{"formula": "chalcopyrite ZnSiAs2", "xc": "PBEsol", "cell volume per atom [Å3/atom]": 21.4}